DFT results

* tetragonal lithium disulfide (Li2S2) (P42/mnm, No. 136): harmonic phonons in HSE06 (as a correction to r²SCAN's) average vibrational frequency calculated with the HSE06 hybrid functional 275 1/cm, ZPE (HSE06) 51.2 meV per atom, lowest phonon frequency at cell-doubling wavevectors (HSE06, negative if imaginary) 76 1/cm, maximum phonon frequency (HSE06) 522 1/cm, HSE06 rms displacement of Li along one axis at 0 K 0.0921 Å, Li mean force constant ⟨F⟩ from HSE06 47.2 N/m
* Mn3WO6 (R-3): harmonic phonons in HSE06 (as a correction to r²SCAN's, with PBEsol+U's Born charges) average vibrational frequency calculated with the HSE06 hybrid functional 322 1/cm, ZPE (HSE06) 59.8 meV per atom, lowest phonon frequency at cell-doubling wavevectors (HSE06, negative if imaginary) 31 1/cm, maximum phonon frequency (HSE06) 832 1/cm, HSE06 rms displacement of O along one axis at 0 K 0.0591 Å, O mean force constant ⟨F⟩ from HSE06 200 N/m
* double perovskite Ba2MnMoO6: harmonic phonons in HSE06 (as a correction to r²SCAN's, with PBEsol+U's Born charges) average vibrational frequency calculated with the HSE06 hybrid functional 291 1/cm, ZPE (HSE06) 54.0 meV per atom, lowest phonon frequency at cell-doubling wavevectors (HSE06, negative if imaginary) 77 1/cm, maximum phonon frequency (HSE06) 803 1/cm, HSE06 rms displacement of O along one axis at 0 K 0.0619 Å, O mean force constant ⟨F⟩ from HSE06 169 N/m
* pseudowollastonite-type strontium metasilicate: harmonic phonons in HSE06 (as a correction to r²SCAN's) average vibrational frequency calculated with the HSE06 hybrid functional 433 1/cm, ZPE (HSE06) 80.6 meV per atom, lowest phonon frequency at cell-doubling wavevectors (HSE06, negative if imaginary) 60 1/cm, maximum phonon frequency (HSE06) 1156 1/cm, HSE06 rms displacement of O along one axis at 0 K 0.0598 Å, O mean force constant ⟨F⟩ from HSE06 309 N/m
* monoclinic Lu2Mo4O15 (P21/c, No. 14): harmonic phonons in HSE06 (as a correction to r²SCAN's) average vibrational frequency calculated with the HSE06 hybrid functional 388 1/cm, ZPE (HSE06) 72.1 meV per atom, lowest phonon frequency at cell-doubling wavevectors (HSE06, negative if imaginary) 36 1/cm, maximum phonon frequency (HSE06) 1028 1/cm, HSE06 rms displacement of O along one axis at 0 K 0.0652 Å, O mean force constant ⟨F⟩ from HSE06 278 N/m
* orthorhombic TiSn3O8 (Immm, No. 71): harmonic phonons in HSE06 (as a correction to r²SCAN's) average vibrational frequency calculated with the HSE06 hybrid functional 388 1/cm, ZPE (HSE06) 72.2 meV per atom, lowest phonon frequency at cell-doubling wavevectors (HSE06, negative if imaginary) 85 1/cm, maximum phonon frequency (HSE06) 796 1/cm, HSE06 rms displacement of Ti along one axis at 0 K 0.0391 Å, Ti mean force constant ⟨F⟩ from HSE06 287 N/m
* Rb4Fe2O5 (C2/c): harmonic phonons in HSE06 (as a correction to r²SCAN's, with PBEsol+U's Born charges) average vibrational frequency calculated with the HSE06 hybrid functional 236 1/cm, ZPE (HSE06) 43.9 meV per atom, lowest phonon frequency at cell-doubling wavevectors (HSE06, negative if imaginary) 23 1/cm, maximum phonon frequency (HSE06) 772 1/cm, Fe mean force constant ⟨F⟩ from HSE06 339.9 N/m
* geikielite (magnesium titanate): harmonic phonons in HSE06 (as a correction to r²SCAN's) average vibrational frequency calculated with the HSE06 hybrid functional 406 1/cm, ZPE (HSE06) 75.5 meV per atom, lowest phonon frequency at cell-doubling wavevectors (HSE06, negative if imaginary) 132 1/cm, maximum phonon frequency (HSE06) 813 1/cm, HSE06 rms displacement of Ti along one axis at 0 K 0.0377 Å, Ti mean force constant ⟨F⟩ from HSE06 415 N/m
* monoclinic LuMoO4 (C2/c, No. 15): harmonic phonons in HSE06 (with PBEsol+U's Born charges) average vibrational frequency calculated with the HSE06 hybrid functional 365 1/cm, ZPE (HSE06) 67.9 meV per atom, lowest phonon frequency at cell-doubling wavevectors (HSE06, negative if imaginary) 66 1/cm, maximum phonon frequency (HSE06) 861 1/cm, HSE06 rms displacement of O along one axis at 0 K 0.0545 Å, O mean force constant ⟨F⟩ from HSE06 229 N/m
* monoclinic zinc diarsenide (ZnAs2) (P21/c, No. 14): harmonic phonons in HSE06 (as a correction to r²SCAN's) average vibrational frequency calculated with the HSE06 hybrid functional 172 1/cm, ZPE (HSE06) 32.0 meV per atom, lowest phonon frequency at cell-doubling wavevectors (HSE06, negative if imaginary) 40 1/cm, maximum phonon frequency (HSE06) 278 1/cm, HSE06 rms displacement of Zn along one axis at 0 K 0.04705 Å
* triclinic Li2FeW2O8 (P-1, No. 2): harmonic phonons in HSE06 (with PBEsol+U's Born charges) average vibrational frequency calculated with the HSE06 hybrid functional 388 1/cm, ZPE (HSE06) 72.1 meV per atom, lowest phonon frequency at cell-doubling wavevectors (HSE06, negative if imaginary) 60 1/cm, maximum phonon frequency (HSE06) 970 1/cm, HSE06 rms displacement of O along one axis at 0 K 0.0553 Å, O mean force constant ⟨F⟩ from HSE06 266 N/m
* monoclinic BeGa2O4 (P21/m, No. 11): harmonic phonons in HSE06 (as a correction to r²SCAN's) average vibrational frequency calculated with the HSE06 hybrid functional 448.9 1/cm, ZPE (HSE06) 83.5 meV per atom, lowest phonon frequency at cell-doubling wavevectors (HSE06, negative if imaginary) 54 1/cm, HSE06 phonon cutoff frequency ω_max 917 1/cm
* corundum-type Mg4Ta2O9 (P-3c1, No. 165): harmonic phonons in HSE06 (as a correction to r²SCAN's) average vibrational frequency calculated with the HSE06 hybrid functional 391 1/cm, ZPE (HSE06) 72.7 meV per atom, lowest phonon frequency at cell-doubling wavevectors (HSE06, negative if imaginary) 41 1/cm, maximum phonon frequency (HSE06) 830 1/cm, HSE06 rms displacement of O along one axis at 0 K 0.0523 Å, O mean force constant ⟨F⟩ from HSE06 238 N/m
* orthorhombic LiMgFeO3 (Imm2, No. 44): harmonic phonons in HSE06 (as a correction to r²SCAN's, with PBEsol+U's Born charges) average vibrational frequency calculated with the HSE06 hybrid functional 376 1/cm, ZPE (HSE06) 69.9 meV per atom, lowest phonon frequency at cell-doubling wavevectors (HSE06, negative if imaginary) 103 1/cm, maximum phonon frequency (HSE06) 669 1/cm, HSE06 rms displacement of Mg along one axis at 0 K 0.0475 Å, Mg mean force constant ⟨F⟩ from HSE06 191.8 N/m
* orthorhombic CuInTeS (I212121, No. 24): harmonic phonons in HSE06 (as a correction to r²SCAN's) average vibrational frequency calculated with the HSE06 hybrid functional 146 1/cm, ZPE (HSE06) 27.1 meV per atom, lowest phonon frequency at cell-doubling wavevectors (HSE06, negative if imaginary) 40 1/cm, maximum phonon frequency (HSE06) 300 1/cm, HSE06 rms displacement of Te along one axis at 0 K 0.0393 Å, Te mean force constant ⟨F⟩ from HSE06 126 N/m
* La2Zr2O7 (Fd-3m): harmonic phonons in HSE06 (as a correction to r²SCAN's) average vibrational frequency calculated with the HSE06 hybrid functional 312.9 1/cm, ZPE (HSE06) 58.2 meV per atom, lowest phonon frequency at cell-doubling wavevectors (HSE06, negative if imaginary) 48 1/cm, HSE06 phonon cutoff frequency ω_max 757 1/cm